Computed values

Compound, System, Method, Remark, Result
"free-standing ZrO2(111) (cubic P-43m parent phase, thickness of 5 cation layers)", "at +1.5% biaxial strain, bare, held to its symmetry", r²SCAN+rVV10, not checked against measurements; keeps its phase only while its symmetry is held; the k-mesh can miss a band edge, depth of the bulk conduction band minimum below the higher of the two surface vacuum levels 2.95 eV; E_vac − E_CBM(bulk) at the face with the lower vacuum level 2.87 eV
freestanding (001)-oriented monoclinic HfO2 (P21/c) thin film with a thickness of 8 cation layers, "F substituted for O at 2 F per O, 2 O replaced per 26 Å² on each face", r²SCAN+rVV10, not checked against measurements; the k-mesh can miss a band edge, "electron affinity E_vac − EC (bulk EC, avg. of both faces) 4.93 eV"
"slab model of the antipolar orthorhombic Pbca Hf0.5Zr0.5O2 (001) surface (free-standing, 6 cation layers)", "bare slab biaxially strained by +1.5%, Hf and Zr on alternating cation planes, indices based on a 10.0 × 5.2 × 5.1 Å unit cell", r²SCAN+rVV10, not checked against measurements; the k-mesh can miss a band edge, "electron affinity E_vac − EC (bulk EC, avg. of both faces) 3.87 eV"